Computed values

Crystal & Symmetry & Case & Method & Remark & Result & lab value \\
\hline
As2Se3 & - & sheet & PBEsol & - & ionization energy 5.2 eV & - \\
K2PtC2 (potassium platinum carbide) & P-3m1 & +2% uniaxial strain along [11-20] & r2SCAN & - & average volume per atom 24 Å3/atom & - \\
ordered MoS0.75Te1.25 & Pm & +1.5% biaxial strain in the (001) plane & PBE+D3(BJ) & - & average volume per atom 22 Å3/atom & - \\
ordered GaTe0.5Se0.5 & R3m & +2.25% uniaxial strain along [1-100] & PBE+D3(BJ) & - & min. optical phonon freq. at Γ (imag. as negative) 48.75 1/cm & - \\
ordered AlAs0.875Sb0.125 & Pm & -2.4% uniaxial strain along [010] & PBEsol & - & strain-induced change in total energy 4.455 meV/atom; longitudinal stress in uniaxial tension (+) or compression (−) -2.529 GPa & - \\
RbGaO2 (rubidium gallium oxide) & Fd-3m & -2% biaxial strain in the (001) plane & LDA & - & average volume per atom 18 Å3/atom & - \\
wurtzite GaP & P6_3mc & - & PBEsol & - & longitudinal wave speed cL in a polycrystal 6.093 km/s; aggregate shear-wave velocity VS 3.552 km/s; elastic-constant Debye temperature TD 431.7 K & GaP (F-43m): longitudinal speed of sound = 6.32 km/s (298 K), transverse speed of sound = 3.75 km/s; GaP (zincblende, F-43m): Debye temperature = 450 K \\
BaCdAs2O7 & P-1 & -1.5% biaxial strain in the (001) plane & PBEsol & - & longest As–X distance (X = first-shell neighbor) 1.798 Å; ε⊥ (normal to the (001) plane) 1.468 % & - \\
BaSrTi2O6 & Pmm2 & +0.75% uniaxial strain along [100] & vdW-DF-cx & - & strain-induced change in total energy 0.562 meV/atom; longitudinal stress in uniaxial tension (+) or compression (−) 1.964 GPa & - \\
ordered In0.75Ga0.25N & Pm & -0.8% uniaxial strain along [010] & PBEsol & - & longest In–X distance (X = first-shell neighbor) 2.199 Å; mean transverse strain ε_trans 0.243 % & - \\
MgZn2O3 (magnesium zinc oxide) & P-3m1 & at 6 GPa & PBE+D4 & - & static dielectric constant ε0 18 & - \\
Au6CdZrSe6 (gold cadmium zirconium selenide) & R3 & +1.5% biaxial strain in the (0001) plane, other dimensions held & PBEsol & - & strain-induced change in total energy 0.870 meV/atom; mean in-plane normal stress in the tension-positive convention 0.515 GPa & - \\
CdZnSn2O6 (cadmium zinc tin oxide) & R3 & -2.25% biaxial strain in the (10-10) plane & PBEsol & - & mean in-plane normal stress in the tension-positive convention -5.091 GPa & - \\
WSi3O8 & C2 & +2% uniaxial strain along [001] & PBEsol & - & strain-induced change in total energy 1.279 meV/atom; longitudinal stress in uniaxial tension (+) or compression (−) 1.548 GPa & - \\
NiAs-type MoN & - & +0.75% biaxial strain in the (10-10) plane & PBE & - & density of electronic states g(E) within roughly 0.2 eV on either side of the Fermi level 0.490 states/eV per atom; average electron speed at the Fermi level 6.709 10⁵ m/s; strain-induced change in total energy 2.430 meV/atom; mean in-plane normal stress in the tension-positive convention 5.304 GPa & - \\
ordered Zr0.5Ti0.5Si2 & F222 & +1.6% biaxial strain in the (001) plane & PBE & - & average volume per atom 16 Å3/atom & - \\
ordered In0.2Ga0.8P & R3m & at 1.5 GPa & SCAN & doubtful & average electron effective mass 0.21 mₑ & - \\
Fe2Co3Pt3 & P-4m2 & +4.5% shear strain between [001] and [100] & EAM (force field) & - & strain-induced change in total energy 6.961 meV/atom; shearing stress (τ) 4.031 GPa & - \\
AlN (aluminum nitride) & - & on the lattice of GaN & PW91 & - & calculated direct gap Eg,dir 3.276 eV & unstrained AlN (2H, P63mc): band gap = 6.2 eV (300 K) \\
defect chalcopyrite CdAl2Te4 & - & - & r2SCAN & - & average volume per atom 33 Å3/atom & - \\
ordered SiAs0.5P0.5 & - & sheet, +4% biaxial strain in its plane & revTPSS & - & calculated direct gap Eg,dir 1.528 eV & - \\
ordered Si2.5Ge0.5N4 & Pm & - & r2SCAN & - & hole effective mass mh* harmonically averaged over directions 1.075 mₑ & - \\
Sn2Ge2Se2TeS & Pm & - & optB88-vdW & doubtful: it includes the strain energy of another functional's geometry & E_f -0.4 eV per atom & - \\
BiGaSe2Te & - & sheet & PBE & doubtful & electron affinity 5.3 eV & - \\